Calculated properties

## gaseous RhH, name: rhodium monohydride
G0W0@ωB97X-D3(BJ)//ωB97X-D3(BJ) results
remark: not checked against measurements
binding energy of occupied level 1 (counted from the highest, with levels of like energy grouped): 8.2 eV
binding energy of occupied level 2 (counted from the highest, with levels of like energy grouped): 8.9 eV
binding energy of occupied level 3 (counted from the highest, with levels of like energy grouped): 9.8 eV
binding energy of occupied level 4 (counted from the highest, with levels of like energy grouped): 10.6 eV
binding energy of occupied level 5 (counted from the highest, with levels of like energy grouped): 11.0 eV
binding energy of occupied level 6 (counted from the highest, with levels of like energy grouped): 11.9 eV

## gaseous BH2(OEt), name: ethoxyborane
G0W0@ωB97X-D3(BJ)//ωB97X-D3(BJ) results
binding energy of occupied level 1 (counted from the highest, with levels of like energy grouped): 11.6 eV
binding energy of occupied level 2 (counted from the highest, with levels of like energy grouped): 11.9 eV
binding energy of occupied level 3 (counted from the highest, with levels of like energy grouped): 12.7 eV
binding energy of occupied level 4 (counted from the highest, with levels of like energy grouped): 14.1 eV
binding energy of occupied level 5 (counted from the highest, with levels of like energy grouped): 14.3 eV
binding energy of occupied level 6 (counted from the highest, with levels of like energy grouped): 15.3 eV

## gaseous GeHMe2, name: hydridodimethylgermanium
G0W0@ωB97X-D3(BJ)//ωB97X-D3(BJ) results
remark: not checked against measurements
binding energy of occupied level 1 (counted from the highest, with levels of like energy grouped): 7.9 eV
binding energy of occupied level 2 (counted from the highest, with levels of like energy grouped): 10.8 eV
binding energy of occupied level 3 (counted from the highest, with levels of like energy grouped): 11.0 eV
binding energy of occupied level 4 (counted from the highest, with levels of like energy grouped): 11.2 eV
binding energy of occupied level 5 (counted from the highest, with levels of like energy grouped): 11.5 eV
binding energy of occupied level 6 (counted from the highest, with levels of like energy grouped): 14.1 eV

## gaseous InF2(NH2), name: amidodifluoroindium
G0W0@ωB97X-D3(BJ)//ωB97X-D3(BJ) results
binding energy of occupied level 1 (counted from the highest, with levels of like energy grouped): 10.9 eV

## gaseous SiMe2(NHMe), name: dimethyl(methylamido)silicon
G0W0@ωB97X-D3(BJ)//ωB97X-D3(BJ) results
remark: not checked against measurements
binding energy of occupied level 1 (counted from the highest, with levels of like energy grouped): 6.9 eV
binding energy of occupied level 2 (counted from the highest, with levels of like energy grouped): 9.3 eV
binding energy of occupied level 3 (counted from the highest, with levels of like energy grouped): 10.0 eV
binding energy of occupied level 4 (counted from the highest, with levels of like energy grouped): 10.9 eV
binding energy of occupied level 5 (counted from the highest, with levels of like energy grouped): 11.2 eV
binding energy of occupied level 6 (counted from the highest, with levels of like energy grouped): 12.1 eV

## gaseous ZnEt2(AsH3), name: (arsine)diethylzinc
G0W0@ωB97X-D3(BJ)//ωB97X-D3(BJ) results
binding energy of occupied level 1 (counted from the highest, with levels of like energy grouped): 8.5 eV

## gaseous TaCl5(PMe3), name: pentachloro(trimethylphosphine)tantalum
G0W0@ωB97X-D3(BJ)//ωB97X-D3(BJ) results
remark: not checked against measurements
binding energy of occupied level 1 (counted from the highest, with levels of like energy grouped): 9.9 eV
binding energy of occupied level 2 (counted from the highest, with levels of like energy grouped): 10.5 eV
binding energy of occupied level 3 (counted from the highest, with levels of like energy grouped): 11.2 eV
binding energy of occupied level 4 (counted from the highest, with levels of like energy grouped): 12.4 eV
binding energy of occupied level 5 (counted from the highest, with levels of like energy grouped): 12.4 eV
binding energy of occupied level 6 (counted from the highest, with levels of like energy grouped): 12.9 eV

## gaseous BFCl2, name: dichlorofluoroborane
G0W0@ωB97X-D3(BJ)//ωB97X-D3(BJ) results
binding energy of occupied level 1 (counted from the highest, with levels of like energy grouped): 12.3 eV
binding energy of occupied level 2 (counted from the highest, with levels of like energy grouped): 12.7 eV
binding energy of occupied level 3 (counted from the highest, with levels of like energy grouped): 13.3 eV
binding energy of occupied level 4 (counted from the highest, with levels of like energy grouped): 13.6 eV
binding energy of occupied level 5 (counted from the highest, with levels of like energy grouped): 14.5 eV
binding energy of occupied level 6 (counted from the highest, with levels of like energy grouped): 17.0 eV